First-principles data

Task: estimate the r2SCAN result for the 96 O atoms in low-density amorphous InGaZnO4 (5.53 g/cm³) (no defects, quench #1) (remark: not checked against measurements; a learned potential made the glass).
Answer: average initial-state O 1s binding energy shift of the 4 atoms bonded to 1 In and 3 Zn, relative to the average over all O atoms 0.21 eV